Computed values

Calculations on SnPb<sub>4</sub>Se<sub>5</sub> (C2/m, no. 12) with HSE06 yield a mean distance from the Se site to its 6 nearest neighbours of 3.071 Å.